First-principles data

DFT-HSE06 run on CuCd2GaTe4 (I-42m) finished: calculated band gap = 1.3 eV
r2SCAN+rVV10, without spin-orbit coupling, over all directions run on CdZr(AsO₄)₂ (I4̄m2, tetragonal) finished: electron effective mass = 0.44 electron masses
HSE06 with spin-orbit coupling run on In2SnSe4 (Pnma) finished: calculated band gap = 1.0 eV
DFT-r2SCAN run on Cu₂ZnSiTeSe₃ (Cm, monoclinic) finished: bulk modulus = 67 GPa
DFT-r2SCAN run on V₃Ni₄As₄ (Pm, monoclinic) finished: largest atomic moment = 1.73 μB, magnetisation = 0.12 T, size of the spin polarisation at Fermi level = 6 %, lead of parallel spins over the best other order = -28 meV per magnetic atom
r2SCAN+rVV10 run on CuHg₂InS₄ (I4̄, tetragonal), (103) slab finished: surface energy = 0.6 J/m²
DFT-r2SCAN run on CaSn₃ (Pm3̄m, cubic) finished: magnetic moment = 0.0 μB per atom
DFT-r2SCAN run on body-centered cubic Nb, (110) slab finished: adsorption energy of F by r2SCAN = -2.155 eV
HSE06, as a correction to r2SCAN+rVV10 run on Na2PdF4 (P21/c), (001) surface (remark: about 0.6 eV more on a face of like energy) finished: ionisation energy by HSE06 = 6.36 eV, electron affinity by HSE06 = 2.74 eV
DFT-r2SCAN run on WAl₃₁ (Pm3̄m, cubic) finished: formation energy = 0.0 eV per atom
DFT-HSE06 run on MgZn3O4 (Pmn21) finished: magnetic moment = 0.0 μB per atom
r2SCAN+U+rVV10 run on Ca4MgFe8O17 (P1) finished: shear modulus = 67 GPa, Young's modulus = 176 GPa